Computed values

2H-MoSe2
functional: the Wannier-Mott model (on r2SCAN's masses and permittivity)
a_exc (Wannier-Mott): 14.0 Å
Wannier-Mott exciton binding energy: 0.043 eV